DFT results

1. TiCo2ZnGe2 (P-3m1, No. 164), at the lattice parameters of ScCo2ZnGe2: LDA calculated band-gap energy 0.00 eV
2. Ag2HPS4 (P1): sX-LDA calculated band-gap energy 2.62 eV
3. cubic CsCaBr3, uniaxially strained by +0.5% along [001]: PBE0 calculated band-gap energy 6.38 eV
4. K2ThSnS4 (P2/m): HSE06 calculated band-gap energy 2.01 eV